Simulation summary

formula	space group	system	theory	remark	result
monoclinic hafnia	#14	interstitial Ru atom, charge +3, spin 1/2, about Ci symmetry, nucleus: O with 3 Hf at 2.06 to 2.08 Å, 3.7 Å from the atom with the most spin, mean of 2 alike	r²SCAN on HSE06 geometries	in a test radical the isotropic part was over 25% off the all-electron value	isotropic hyperfine parameter a for ¹⁷O -1.28 MHz; anisotropic ¹⁷O hyperfine coupling constant b (A∥ = a + 2b) -0.96 MHz
α-quartz silicon dioxide	-	N-P pair (N_O–P_Si), charge -1, spin 1/2, about C1 symmetry, nucleus: O with 1 Si at 1.61 Å and 1 P at 1.65 Å, 1.65 Å from the atom with the most spin	PBEsol on HSE06 geometries	this charge is never the stable one	isotropic hyperfine parameter a for ¹⁷O -56.7 MHz; anisotropic ¹⁷O hyperfine coupling constant b (A∥ = a + 2b) -2.10 MHz; ¹⁷O NQCC -7.10 MHz; atomic spin population (Voronoi partitioning) 0.020 electrons